Computed values

r2SCAN+rVV10 predicts that V3MoO6 in R32 has a net magnetic moment of 0.0 μB/atom.
r2SCAN gives HgBeS2 in I-42d a lattice thermal conductivity in its best direction at 300 K by the Boltzmann equation in r2SCAN of 2.16 W/(m K).